Calculations on indium titanium molybdenum oxide (In2TiMoO6) [P4/mmm] with GGA-PBEsol (remark: doubtful) yield a DOS within ~0.2 eV of EF of 0.461 states/eV per atom. With GGA-PBEsol, we obtain for ordered Si0.5Sn0.5 [R3m] (applied [1-100]–[11-20] shear of +1.8%) a DOS within ~0.2 eV of EF of 0.104 states/eV per atom and a shear stress τ of 0.436 GPa. With GGA-PBEsol, we obtain for ordered Ge0.375Si0.625 [Pmm2] an a-axis length of 3.911 Å, a lattice constant b of 3.915 Å, a c of 11.03 Å, a crystal density of 3.524 g/cm^3, an average distance from each atom to its closest neighbor of 2.383 Å and a shortest bond length from Si to its first coordination sphere of 2.367 Å. Calculations on ordered Ge0.125Si0.875C [P3m1] (under uniaxial strain of +1% in the [0001] direction) with r²SCAN yield a computed E_gap of 2.3 eV. With r²SCAN, we obtain for Hf3TaTi2N6 [C2/m] an atomic volume of 11 Å³ per atom. With vdW-DF2, we obtain for vanadium nickel silicide (VNiSi) [F-43m] a DOS within ~0.2 eV of EF of 1.315 states/eV per atom, an average Fermi velocity of 1.225 10⁵ m/s, a spin polarization ratio near the Fermi energy of 91.47 % and a highest spin moment of any atom of 0.876 μ_B. With B3LYP, we obtain for CuAu-ordered Ga0.5Al0.5As [P-4m2] a computed minimum direct band gap of 2.061 eV. With GGA-PBEsol, we obtain for Mg2HfSiO6 [Cc] (remark: doubtful) a directionally averaged hole effective mass (harmonic mean) of 2.815 mₑ. With r²SCAN, we obtain for dinickel germanide (Ni2Ge) [P63/mmc] (at p = 6 GPa) a ΔV/V0 of -2.818 %. With MACE-MPA-0 (machine-learned potential), we obtain for zirconium niobium nitride (Zr6NbN7) [R-3m] a compression modulus of 256 GPa. With r²SCAN, we obtain for the Ti-Ta-Ru compound TiTaRu2 [Fm-3m] (same cell size and shape as TiTaMo2) an average Fermi velocity of 3.173 10⁵ m/s. With rSCAN, we obtain for the Ni-W compound NiW [P4/mmm] a DOS within ~0.2 eV of EF of 0.849 states/eV per atom.